First-principles data

Crystal, Space group, Case, Functional, Result, measured
BaCo2NbN3, P21/m, -, HSE, density 6.56 g/cm³, -
Mg1 N1 Sc1, P4/nmm, -, r²SCAN, density 3.05 g/cm³; energy above competing phases 14 meV/atom; cohesive energy 4.95 eV/atom; states at Fermi level 0.16 per eV per atom, -
Cr1 Ge2 V1, Pnma, spin-unpolarized, r²SCAN, density 7.01 g/cm³; cohesive energy 4.00 eV/atom; states at Fermi level 0.674 per eV per atom, -
RbMgP, P4/nmm, -, r²SCAN, density 2.92 g/cm³; energy above competing phases -115 meV/atom; cohesive energy 2.74 eV/atom, -
Ge2Te, R-3m, -, r2SCAN+rVV10, density 5.81 g/cm³; energy above competing phases 93 meV/atom; cohesive energy 3.49 eV/atom; states at Fermi level 0.26 per eV per atom, -
CuPI5, P-42m, -, r2SCAN+rVV10, density 4.29 g/cm³; energy above competing phases 183 meV/atom; cohesive energy 2.07 eV/atom; states at Fermi level 0.43 per eV per atom, -
As1 Sb1 Zr1, P4/nmm, -, r2SCAN+rVV10, density 7.46 g/cm³; energy above competing phases 87 meV/atom; cohesive energy 4.76 eV/atom; states at Fermi level 0.42 per eV per atom, -
O2 Te1, I-42d, -, r2SCAN+D4, density 6.14 g/cm³; energy above competing phases 86 meV/atom, "O2 Te1 (phase not stated): density 5.91 g/cm³ (one of two forms listed, form not named)"
Hf1 N3 Sn1 Y1, P3m1, -, r2SCAN+rVV10, density 7.56 g/cm³; energy above competing phases 116 meV/atom; cohesive energy 6.15 eV/atom, -
Ga2 O6 Ru1, Pbcn, -, r²SCAN, density 6.20 g/cm³; energy above competing phases 67 meV/atom; cohesive energy 4.72 eV/atom; states at Fermi level 0.11 per eV per atom, -
Ga3 O6 Sc1, P21/m, -, r²SCAN, density 5.22 g/cm³; energy above competing phases 5 meV/atom; cohesive energy 5.48 eV/atom, -
Bi1 Cs1 Mo1 Se5, Pmna, -, r²SCAN, density 3.93 g/cm³; energy above competing phases 139 meV/atom; cohesive energy 3.27 eV/atom, -
B2 Co1 Ta1, Pnma, -, r²SCAN, density 11.56 g/cm³; energy above competing phases 18 meV/atom; cohesive energy 6.88 eV/atom; states at Fermi level 0.33 per eV per atom, -
Co2 In1 La2, Cmmm, -, r²SCAN, density 7.05 g/cm³; energy above competing phases 61 meV/atom; cohesive energy 4.19 eV/atom; states at Fermi level 0.47 per eV per atom, -
O8 Si1 Zr3, I-42m, -, r²SCAN, density 5.53 g/cm³; energy above competing phases 47 meV/atom; cohesive energy 7.24 eV/atom, -
Cu1 Fe1 Hf2 O6, R3, -, r2SCAN+U, density 8.14 g/cm³; energy above competing phases 121 meV/atom, -